Formula; Space group; System; Functional; Remark; Result; measured
Sr2AsCl; R-3m; +3% biaxial strain in the (0001) plane; r2SCAN; -; "min. optical phonon freq. at Γ (imag. as negative) 77.27 cm⁻¹; ⟨ε_∞⟩ 4.997; long-wavelength index of refraction (isotropic average) 2.236"; -
NbAlSr2O6; Fm-3m, No. 225; -; LDA; -; computed band gap 3.14 eV; -
Cu3Ti; Fm-3m, No. 225; -; rSCAN; doubtful: it includes the strain energy of another functional's geometry; formation energy per atom -0.06 eV/atom; -
CuLiPd6Pt4; I4/mmm, No. 139; -; HSE06; -; formation energy per atom -0.14 eV/atom; -
CaPbTeBr2; P2/m; -; optB88-vdW; -; formation energy per atom -1.54 eV/atom; -
AgCaI5Br; P1, No. 1; -; PBEsol; -; min. optical phonon freq. at Γ (imag. as negative) 22.41 cm⁻¹; -
Ca2AsH; P-3m1, No. 164; -; PET-MAD-S 1.6 (machine-learned potential); doubtful: the cell is unstable against strain in DFT; "C11 68.29 GPa; C12 10.62 GPa; C13 -0.89 GPa; C33 68.29 GPa; C44 -2.07 GPa"; -
Al2SeS; P3m1; -; r2SCAN+D3(BJ); without LO-TO splitting; highest phonon wavenumber at q = 0 (without LO–TO splitting) 483 cm⁻¹; -
InGaSb2; Cm; -; HISS; -; CBM effective mass 0.05 mₑ; Ga0.5In0.5Sb (alloy, F-43m): electron mass = 0.065 m_e (polycrystal, 1.2e+19 carriers per cm³, 300 K, n-type, infrared reflectivity)
rock-salt SrO; -; +1.5% uniaxial strain along [001]; SCAN; -; computed lowest direct bandgap 3.851 eV; unstrained SrO (NaCl type, Fm-3m): smallest direct gap = 5.79 eV (single crystal, 2 K, direct gap at X point)
full-Heusler GaCo2Ti; -; +4.5% biaxial strain in the (001) plane; r2SCAN; -; min. optical phonon freq. at Γ (imag. as negative) 192.2 cm⁻¹; -
Nb2PtNi; P4/mmm; -; r2SCAN; -; room-temperature resistivity 11.6 μΩ-cm; -
Mg2CdHgZn2Te6; P2; -1.2% biaxial strain in the (001) plane; r2SCAN-L; -; computed band gap 0.74 eV; -
CuLaMgP2; P3m1, No. 156; -; mBJ; -; CBM effective mass 0.69 mₑ; -
ReB2-type RuB2; P63/mmc, No. 194; -1% uniaxial strain along [0001]; r2SCAN-L; -; "DOS near E_F (about ±0.2 eV) 0.380 states/eV per atom; elastic strain energy 1.999 meV per atom; σ_uniaxial (tensile > 0) -7.380 GPa"; -
SnCdCu2S2Te2; Fmm2, No. 42; -; PET-OMat-S (machine-learned potential); without LO-TO splitting; highest phonon wavenumber at q = 0 (without LO–TO splitting) 272 cm⁻¹; -
RuIr3; Pmmm; -; HSE12; doubtful: it includes the strain energy of another functional's geometry; energy difference ΔE with respect to the I4/mmm phase 1.09 meV per atom; -
GaCd2NaSe4; I-42m, No. 121; -; r2SCAN; -; "hole effective mass m_h* harmonically averaged over directions 0.377 mₑ; highest Γ-point phonon frequency of the simulation cell 245.8 cm⁻¹"; -
Ag2HgGeS3Te; Cm; +3% biaxial strain in the (001) plane, other dimensions held; r2SCAN0; -; "elastic strain energy 14.22 meV per atom; average in-plane normal stress (+ tensile, − compressive) 2.866 GPa"; -
MgRb2CsCl5; Immm, No. 71; -; r2SCAN; -; mean atomic volume 31.8 Å^3/atom; -
ZrW2S2Se4; P-3m1; -; r2SCAN+rVV10; -; DOS near E_F (about ±0.2 eV) 0.321 states/eV per atom; -
15R-SiC; -; +1.6% uniaxial strain along [11-20]; Tersoff (force field); without LO-TO splitting; highest phonon wavenumber at q = 0 (without LO–TO splitting) 968 cm⁻¹; unstrained SiC (15R, R3m): highest zone-centre phonon = 965 cm⁻¹ (Raman)
AgRbS; P63/mmc, No. 194; -; PBEsol; -; formation energy per atom -0.65 eV/atom; -
Cu2Pd; C2/m, No. 12; -; r2SCAN+D3(BJ); -; DOS near E_F (about ±0.2 eV) 0.305 states/eV per atom; -